First-principles data

AgNO3 (Pbca) | r2SCAN+rVV10 | shear modulus μ: 10 GPa | Young's modulus: 27 GPa
UB6O12 (P-1) | r²SCAN | shear modulus μ: 26 GPa | Young's modulus: 62 GPa
InZr3N2 (P63/mmc) | r²SCAN | shear modulus μ: 103 GPa | Young's modulus: 258 GPa
Co3Ni2Pt4 (C2/m) | r²SCAN | shear modulus μ: 89 GPa | Young's modulus: 235 GPa
InPt2NiSb2 (P63/mmc) | r²SCAN | shear modulus μ: 46 GPa | Young's modulus: 124 GPa
Al2Zr3N (P4132) | r²SCAN | shear modulus μ: 92 GPa | Young's modulus: 228 GPa
Ti2Cr7FeAs6S2 (P-1) | PBEsol | shear modulus μ: 92 GPa | Young's modulus: 227 GPa
IrTaB (Pnma) | r²SCAN | shear modulus μ: 157 GPa | Young's modulus: 405 GPa
LiMg7GeV15O32 (R3) | r2SCAN+U | shear modulus μ: 69 GPa | Young's modulus: 181 GPa
Nb2VS4 (P21/m) | r²SCAN | shear modulus μ: 52 GPa | Young's modulus: 127 GPa
AlTaCo2 (P4/mmm) | r²SCAN | shear modulus μ: 107 GPa | Young's modulus: 273 GPa
CoTiGe (Pnma) | r²SCAN | shear modulus μ: 74 GPa | Young's modulus: 192 GPa
ordered LiSr0.25Ca0.75AlN2 (P1) | r²SCAN | shear modulus μ: 90 GPa | Young's modulus: 213 GPa
Tl3AsTe3 (P213) | r2SCAN+rVV10 | shear modulus μ: 8 GPa | Young's modulus: 22 GPa
Mo3Hg2I7Cl (P-1) | r2SCAN+rVV10 | shear modulus μ: 4 GPa | Young's modulus: 10 GPa
CaNi5 (Cmcm) | r²SCAN | shear modulus μ: 47 GPa | Young's modulus: 124 GPa
ScZr3C3 (P2/m) | r2SCAN+rVV10 | shear modulus μ: 122 GPa | Young's modulus: 293 GPa
Sr5Ge2Te2 (Cmce) | r²SCAN | shear modulus μ: 25 GPa | Young's modulus: 61 GPa
Ir7Si17 (Fm-3m) | r²SCAN | shear modulus μ: 34 GPa | Young's modulus: 97 GPa
ordered CsSe1.5S0.5 (P21/c) | r2SCAN+rVV10 | shear modulus μ: 4 GPa | Young's modulus: 12 GPa
Ga3NiYCa (I-4m2) | PBEsol | shear modulus μ: 34 GPa | Young's modulus: 89 GPa
AlRu3Ti3NaTe (I-4m2) | r²SCAN | shear modulus μ: 53 GPa | Young's modulus: 133 GPa
AcSi (Cmcm) | r2SCAN+rVV10 | shear modulus μ: 41 GPa | Young's modulus: 100 GPa
Zr3NS4 (R-3m) | r²SCAN | shear modulus μ: 26 GPa | Young's modulus: 64 GPa